r²SCAN predicts that a 2D sheet of ReSeTe (remark: doubtful) has a workfunction of 3.6 eV.

PBEsol predicts that a 2D sheet of MoReTe4 (molybdenum rhenium telluride) has a workfunction of 4.5 eV.

LDA gives a 2D sheet of ordered W0.5Mo0.5Te2 a workfunction of 4.8 eV.

RPBE+SOC gives a sheet of GeSb2Se4 (remark: doubtful) a workfunction of 4.8 eV.

PBE gives a 2D sheet of Ti3SnS8 (titanium tin sulfide) a workfunction of 6.2 eV.

PBE gives a 2D sheet of ZrSnSe4 (zirconium tin selenide) (in the ZrTiSe4 lattice) a workfunction of 5.6 eV.

PBE predicts that a sheet of VSSe (-0.5% biaxial strain in its plane) has a workfunction of 5.2 eV.

revPBE gives a 2D sheet of ZnIn2S4 (indium zinc sulfide) (under an in-plane biaxial strain of -2.4%) (remark: doubtful) a workfunction of 4.0 eV.

PBE gives a sheet of TiPtSTe3 (+1.5% biaxial strain in its plane) (remark: doubtful) a workfunction of 4.5 eV.

HSEsol predicts that a 2D sheet of TiOCl (titanium(III) oxide chloride) (in the VOCl lattice) (remark: doubtful: this k-mesh is coarse for a metal) has a workfunction of 5.1 eV.

vdW-DF-cx gives a sheet of Zn2FeO6 (remark: doubtful) a workfunction of 8.3 eV.

PBEsol predicts that a 2D sheet of NbWS4 (niobium tungsten sulfide) (in the NbWSe4 lattice) has a workfunction of 6.1 eV.